1. Nb4TiN5 (I4/mmm), (110) surface, 6.6 Å film: r²SCAN (remark: doubtful: it includes the strain energy of another functional's geometry) surface energy 1.57 J/m2
2. (010)-oriented PtTiSi2 surface (Pmc21), t_film = 18.7 Å: DFT-LDA (remark: doubtful: it includes the strain energy of another functional's geometry) surface energy 1.68 J/m2
3. (010)-oriented GaIn2YN4 surface (Cm), t_film = 3.6 Å: GGA-PBE surface energy 0.94 J/m2
4. (001)-oriented delta-TiN surface, t_film = 10.5 Å: DFT-LDA surface energy 1.82 J/m2
5. (100)-oriented TiHfN surface (Cmmm), t_film = 3.5 Å: revPBE (remark: doubtful: it includes the strain energy of another functional's geometry) surface energy 2.09 J/m2
6. theta-Al2O3 (C2/m), (001) surface, 10.9 Å film: rSCAN (remark: doubtful: it includes the strain energy of another functional's geometry) surface energy 1.68 J/m2; vs expt.: Al2O3 (phase not stated): mean surface energy 0.905 J/m² (face)
7. (11-20)-oriented hexagonal WO3 surface (P6/mmm), t_film = 8.7 Å: GGA-PBE surface energy 1.27 J/m2
8. CuBiOTe (P4/nmm), (100) surface, 6.0 Å film: PET-OMAD-S (machine-learned potential) surface energy 0.49 J/m2